{"compound": "β-Ga2O3", "space_group": "C2/m", "system": "Br on O's site, site 4i at 0.16 0 0.61, in the growth that favours it most", "method": "r2SCAN with HSE06 band edges", "remark": "further charges may be stable", "midgap formation energy [eV]": 1.05}
{"compound": "tetragonal Cu2AgAsS4", "space_group": "No. 121", "method": "GW (G0W0 from r2SCAN)", "calculated bandgap energy [eV]": 1.00}
{"compound": "MnAuAl2", "space_group": "P4/mmm", "system": "197Au Mössbauer spectrum", "method": "DFT-r2SCAN", "quadrupole splitting (QS) at the Au site [mm/s]": 1.39, "principal EFG component Vzz at the Au site [×10²¹ V/m²]": 13.1, "quadrupole asymmetry parameter for gold": 0.00}
{"compound": "triclinic AgS2O7", "space_group": "No. 2", "system": "temperature: 300 K", "method": "DFT-r2SCAN", "lattice thermal conductivity along the a axis within a single 100 nm grain [W/(m K)]": 1.2, "intragrain lattice thermal conductivity along b for a grain size of 100 nm [W/(m K)]": 1.3, "κL along c in a single 100 nm grain [W/(m K)]": 1.3}
{"compound": "tetragonal AlAu2Mg", "space_group": "No. 123", "system": "Au-197 Moessbauer spectrometry", "method": "DFT-r2SCAN", "quadrupole splitting (QS) at the Au site [mm/s]": -0.10, "principal EFG component Vzz at the Au site [×10²¹ V/m²]": -0.98, "quadrupole asymmetry parameter for gold": 0.00}
{"compound": "tetragonal BiSn2Ca5", "space_group": "No. 140", "method": "DFT-r2SCAN", "magnetic moment [μ_B/atom]": 0.00}
{"compound": "cubic perovskite CaCsBr3", "system": "electrons in the conduction band", "method": "HSE06 + SOC", "Seebeck coefficient (1e+18 cm⁻³ doping, 900 K) [μV/K]": -525, "Seebeck coefficient (1e+19 cm⁻³ doping, 900 K) [μV/K]": -331, "Seebeck coefficient (1e+20 cm⁻³ doping, 900 K) [μV/K]": -176, "Seebeck coefficient (1e+21 cm⁻³ doping, 900 K) [μV/K]": -117}
{"compound": "hexagonal PtIr2Mg3La3", "space_group": "No. 189", "method": "DFT-r2SCAN", "principal EFG component Vzz at the Ir site [×10²¹ V/m²]": 16.4, "quadrupole asymmetry parameter for iridium": 0.00, "absolute value of the nuclear quadrupole coupling constant of iridium [MHz]": 324, "highest zero-field quadrupole resonance frequency of the Ir nuclei [MHz]": 162}